First-principles data

CrSb3Se6S2 (C2/m) by HSE -> net spin moment 0.22 μB per atom
tetragonal PdAuSc (P4/mmm, #123) by r²SCAN -> formation energy -0.86 eV per atom
CdSnO2 (Pmm2), at 8 GPa by r2SCAN+D3(BJ) (remark: doubtful) -> hole effective mass (harmonic mean over directions) 0.395 m_e
cubic tetrachlorosilane (I-43m, #217), at 1.5 GPa by DD-r2SCANH -> optical absorption threshold at 10 per micron 10.15 eV, extinction coefficient at 589 nm 0.000, extinction coefficient at 193 nm 0.000
Ba2BiVN4 (P4mm) by r²SCAN -> unit-cell parameter a 4.063 Å, c-axis length 8.743 Å, mass density 6.795 g/cm3, average nearest-neighbor distance 2.225 Å, minimum distance from Bi to its nearest neighbors 2.280 Å, longest Bi–X distance (X = first-shell neighbor) 2.408 Å
trigonal WV2CrN4 (P3m1, #156), P3m1 order with 14% unlike pairs by GGA-PBEsol -> formation energy -0.97 eV per atom
C2H12Ga2N2 (P21/c), +2.25% shear strain between [001] and [010] by r2SCAN+D3(BJ) (remark: doubtful) -> hole effective mass (harmonic mean over directions) 3.469 m_e
AlSc6InN8 (C2/m) by GGA-PBEsol -> conduction-band effective mass 0.27 m_e